monoclinic hafnia (space group P21/c, No. 14), Os at the Hf position, net spin 2 μB at charge +2 and 3 μB at charge +1 by HISS (remark: a lower electronic state was found; such values missed their lab check) → vertical emission energy if radiative (electron capture at charge +2) 3.12 eV, vertical photoionization energy (electron release from charge +1) 6.51 eV